Calculated properties

With HSE06, we obtain for a Be(Al)-Ti(Al) pair in 2H-AlN (charge +1, spin 1/2, about Cs symmetry, nucleus: N with 4 Al at 1.89 Å, 2.89 Å from the atom with the most spin) a Np↑ − Np↓ in the atom's PAW sphere of 0.032 electrons.
With HSE06, we obtain for the point defect S(O) in β-Ga2O3 (charge +3, spin 1/2, on the O site with 3 Ga at a mean 1.91 Å, about C1 symmetry, nucleus: O with 3 Ga at 1.85 to 1.97 Å, 2.82 Å from the atom with the most spin) (remark: this charge is never the stable one) a Np↑ − Np↓ in the atom's PAW sphere of 0.048 electrons.
With HSE06, we obtain for Zn on B's site in BN (F-43m) (charge 0, spin 1/2, about C3v symmetry, nucleus: N with 4 B at 1.55 to 1.57 Å, 5.36 Å from the atom with the most spin, mean of 3 alike) a Np↑ − Np↓ in the atom's PAW sphere of 0.010 electrons.
Calculations on the point defect Hg(Hf) in monoclinic HfO2 (charge -3, spin 1/2, about C1 symmetry, nucleus: O with 3 Hf at 2.09 to 2.14 Å, 2.59 Å from the atom with the most spin) with HSE06 (remark: this charge is never the stable one) yield a Np↑ − Np↓ in the atom's PAW sphere of 0.027 electrons.